Calculated properties

* bare CoSi2(111), ending in a Si-Co-Si trilayer, ordered monolayer of the phosphonic acid C18H39O3P (R-PO(OH)2 → RPO3H* + ½ H2, R = octadecyl), 3.28 molecules per nm², 2 per cell: BEEF-vdW on rev-vdW-DF2 geometries (remark: this kind of calculation missed its lab check; such changes were mostly too negative) work function shift relative to the uncoated surface -1.18 eV
* SiO2 on Si0.75Ge0.25(110) strained to Si, Si dangling bond (backed by three Si, a centre of the Pb family) with added Cl near the interface, 0.8 Å into the Si0.75Ge0.25 from interface 2: r²SCAN (remark: one site in one model; the site was built around H, so may be tight; a lower structure may be missing; not checked against measurements) reaction energy ΔE of passivation by atom exchange with Cl2 molecules, for a Fermi level in the middle of the Si0.75Ge0.25 band gap (ΔE < 0 if exothermic) -1.75 eV, ΔE_r of passivation by HCl releasing 1/2 H2 (ΔE_r < 0 exothermic), E_F = midgap of Si0.75Ge0.25 -0.78 eV
* B-Nb2O5, interstitial N, optimal growth conditions for doping, N at -1.03 eV on a chemical-potential scale where the pure element is 0: r²SCAN with HSE06 band edges (remark: a lower state may be missing; not checked against measurements) E_f(q = +4, E_F = E_VBM) -3.28 eV, E_f(q = +3, E_F = E_VBM) -2.10 eV, E_f(q = +2, E_F = E_VBM) 0.58 eV, E_f(q = 0, E_F = E_VBM) 5.06 eV, E_f(q = -1, E_F = E_VBM) 7.99 eV, E_f(q = -2, E_F = E_VBM) 12.31 eV
* rutile TiO2 with 1 In_Ti and 1 H_i per 16-f.u. cell, lowest-energy arrangement identified, zero stress, space group P1, ideal rutile cell setting with a ≤ b: LDA (remark: not checked against measurements; the rutile cell can't hold a distortion that may lower it) lattice parameter a 4.530 Å, b 4.628 Å, c 2.943 Å, formula unit volume V_fu 30.85 Å³, maximum absolute deviation of the lattice angles α, β, γ from 90° 0.5 °
* ZrHfO4 (Pc), N replacing O paired with Sc replacing Hf, polar orthorhombic phase, Hf and Zr in alternate (001) planes, charge +3, spin 1/2, on the O site with 2 Hf and 1 Zr at a mean 2.11 Å, about C1 symmetry, nucleus: O with 1 N at 1.35 Å, 1 Sc at 2.25 Å and 2 Zr at 2.31 to 2.45 Å, 1.35 Å from the atom with the most spin: r²SCAN on HSE06 geometries (remark: in a test radical the isotropic part was over 25% off the all-electron value) ¹⁷O Fermi contact term -25.6 MHz, ¹⁷O anisotropic HFCC A_aniso (A∥ = A_iso + 2A_aniso) -26.8 MHz
* one O atom on free-standing monolayer 1H-MoS2 with a double S vacancy spanning both faces at minimum separation: r²SCAN+rVV10 (remark: bonds of the sheet break open; only between two bound sites, not for getting free; assumes that the spin changes freely; leaving the opening costs more) ΔE_ZPE for permeation through the sheet, starting from the adsorption site -0.02 eV
* hydrogenated amorphous silicon carbide (SiC:H) with 42% H (modelled as Si40C44H60), reaction Si-Si + CH3OH → Si-OCH3 + H-Si of one molecule with one Si-Si bond, at one 2.47 Å bond picked as typical, with the attacked Si bonded to 3 C and 1 Si, and the leaving Si to 3 C and 1 Si at angles of 101°, 110° and 119° to the bond: rev-vdW-DF2 on r²SCAN+rVV10 geometries (remark: the same calculation in r2SCAN+rVV10 missed its lab check on reaction energies; the glass is a bond-switching model) product-state energy with the free molecule plus empty glass as the zero of energy (negative = more stable) 0.70 eV
* AlIn3As4 (P-43m), interstitial Pd, atomically ordered alloy, each species in equilibrium with its pure elemental phase: r²SCAN+rVV10 with HSE06 band edges (remark: a lower state may be missing; not checked against measurements) defect formation energy with E_F halfway between the VBM and CBM 0.82 eV, preferred defect charge q with the electron chemical potential at mid-gap 0.00 e
* Cl2 adsorbed at the bare (001) face of monoclinic HfO2, intact molecule, surface coverage 0.95 nm^-2: RPBE-D3//r²SCAN+rVV10 (remark: not checked against measurements; partly dissociated, with a bond stretched by over 18%; the surface is metastable, as it has a lower form; at best metastable, as a reacted form is lower in r2SCAN+rVV10; a bond of the surface opens) ΔE_ads (negative means binding) -0.57 eV
* bare InSb(110) surface, neutral As atom on Sb's site, 1.80 nm² surface cell: HSE06-D3(BJ)//r²SCAN+rVV10 (remark: r2SCAN+rVV10 missed its lab check) segregation energy from the sixth atomic layer to the top atomic layer, negative if favourable 0.06 eV, segregation energy from the sixth atomic layer to the second atomic layer, negative if favourable -0.04 eV, ΔE_seg from layer 6 to layer 3, negative when the atom prefers layer 3 0.04 eV, E_seg(6→4), negative = favourable 0.00 eV
* substitutional Zn on an Hf site near the amorphous HfO2/amorphous InGaZn4O7 interface, 1.7 Å from interface 1 into the amorphous HfO2 layer, 7 O neighbours, Fermi level at the valence-band maximum of amorphous InGaZn4O7, elemental references hcp Zn and hcp Hf: r²SCAN (remark: one site in one model; not checked against measurements) E^f (q = -2) 10.21 eV
* rutile GeO2 (P4_2/mnm), Mn replacing Ge, charge 0, spin 3/2, about D2h symmetry: HSE06 net spin magnetization summed over all Ge sites 0.03 electrons, net spin magnetization summed over all Mn sites 2.93 electrons, net spin magnetization summed over all O sites 0.05 electrons
* gaseous ZnEt(NCO), name: ethyl(isocyanato)zinc: binary-encounter-Bethe (BEB) theory on Hartree-Fock orbitals with an ωB97M-V threshold (remark: this method missed its lab check) maximum total electron-impact ionization cross section 12.0 Å²
* initially bare W(100), after adsorbing 2.5 F per nm², 0.80 nm² cell: rev-vdW-DF2//r²SCAN+rVV10 (remark: r2SCAN+rVV10 missed its lab check on level shifts; r2SCAN+rVV10's magnetism here may be an artefact) vacuum level relative to the Fermi level 5.01 eV, shift in work function (ΔΦ) caused by the surface modification 0.44 eV
* amorphous ZnSnO3, reaction Zn-O + H2 → Zn-H + H-O of one molecule with one Zn-O bond, lowest found in a search over such bonds: PBE0-D3(BJ) on r²SCAN+rVV10 geometries (remark: the same calculation in r2SCAN+rVV10 missed its lab check on reaction energies; a learned potential made the glass; the search is unsure in glasses with a metal; reducing the cations instead may be far more favourable) product-state energy with the free molecule plus empty glass as the zero of energy (negative = more stable) 0.21 eV
* a-InGaO (In:Ga = 2:1), O atom (bonded to 2 In and 2 Ga; 2.81 Å from the defect) at an O vacancy holding one H (charge -1; as H on metal; the missing O was bonded to 2 In and 2 Ga; nearest metals In at 1.6 Å, In at 2.0 Å, Ga at 2.2 Å, Ga at 3.0 Å and Ga at 3.3 Å): r²SCAN (remark: not checked against measurements; a learned potential made the glass; it may ionize in a larger cell; metals trap two of the electrons, and in HSE06 such forms are almost never as stable as charge +1; includes a lasting rearrangement of the glass; without the cell's charged background, about 0.2 eV higher per unit of positive charge; with the core hole its sign may differ) initial-state oxygen 1s core-electron binding energy minus its mean value in the film without defects 0.41 eV, initial-state oxygen 1s core-electron binding energy minus that of the same atom without the defect -0.37 eV